Computed values

reaction Al(C2H5)2F* → Al(C2H5)2* + F* on RuAl(110) by non-spin-polarized r²SCAN+rVV10//rev-vdW-DF2 (remark: the same calculation in rev-vdW-DF2 missed its lab check; these minima needn't be the lowest) -> forward barrier height from the neighbouring reactant-side minimum to the transition state 0.437 eV, barrier of the reverse reaction from the nearest minimum on the product side of the transition state 0.033 eV